DFT results

Calculations on SrBa2PbTe4 (space group P2/m) with r2SCAN yield a cell volume per atom of 40.1 Å³/atom. Calculations on the (110) surface of Nb3Ag2 (space group I4/mmm) (7.1 Å film) with HISS yield a theoretical electronic band gap of 0.00 eV. With PBEsol, we obtain for the (001) surface plane of monoclinic Na3HoCl6 (sodium holmium chloride) (space group No. 14) (5.0 Å thick film) a magnetic moment per atom of 0.40 Bohr magnetons per atom. Calculations on a W-for-Te substitution in rhombohedral tellurium(VI) oxide (space group No. 167) (1-in-8 replacement) with SG4 yield a substitution energy of -4.68 eV.